Simulation summary

TiMoAl6 intermetallic in C2/m, no. 12, N(i)× defect, 24-atom cell by AM05 -> density of states within about 0.4 eV of the Fermi energy 0.370 states/eV per atom
ordered W0.5Mo0.5Ru3 in P-6m2, no. 187, V(Ru)× defect (site 2 of 2), 24-atom cell by WC -> density of states within about 0.4 eV of the Fermi energy 0.975 states/eV per atom
titanium aluminide in Pmmm, no. 47 by PBE (remark: doubtful: it includes the strain energy of another functional's geometry) -> E_form -0.19 eV atom⁻¹; vs experimental value: TiAl (P4/mmm): formation enthalpy -73 kJ/mol (from fcc Al and alpha-Ti)
Nb3CN2 in P-6m2 by LDA -> density of states within about 0.4 eV of the Fermi energy 0.387 states/eV per atom
skippenite (Bi2Se2Te) in R-3m, no. 166, free-standing 2D crystal, 1 layer by LDA -> electron affinity χ 5.01 eV
antimony arsenide (11-20) in R3m, no. 160, 10.1 Å film by LDA -> ⟨dNN⟩ 2.624 Å, geometric slab thickness excluding atomic radii 7.808 Å, shortest interatomic distance 2.544 Å
PbSn2SSe2 (10-10) in P-3m1, no. 164, 10.9 Å film by HSE06 (remark: doubtful: the step to a band edge, which was taken from another method's bands, may not hold here) -> electron affinity χ 4.21 eV
tungsten molybdenum tantalum nitride (W2MoTaN4) in P3m1, no. 156 by PBE -> a-axis lattice constant 2.879 Å, unit-cell parameter c 11.57 Å, density 14.01 g/cm3, ⟨dNN⟩ 2.177 Å, shortest interatomic distance 2.134 Å